Calculated properties

## Fe₂GeSi (No. 123), (110) surface plane, slab thickness = 3.9 Å
PBEsol+SOC results
surface energy: 1.65 J/m2

## Pd₄Au₃Sn intermetallic (No. 139), (100) surface plane, slab thickness = 6.3 Å
HSE12s results
density of states within about 0.2 eV of the Fermi energy: 0.267 states/eV per atom